compound	case	method	remark	a_iso(¹¹⁹Sn) [MHz]	axial hyperfine parameter b(¹¹⁹Sn) in A∥ = a + 2b [MHz]
cassiterite (SnO2)	gallium-for-tin substitution, charge 0, spin 1/2, about C2v symmetry, nucleus: Sn with 6 O at 2.05 to 2.09 Å, 3.72 Å from the atom with the most spin, mean of 2 alike	PBEsol on HSE06 geometries	the isotropic part lacks core polarization	37.8	-0.26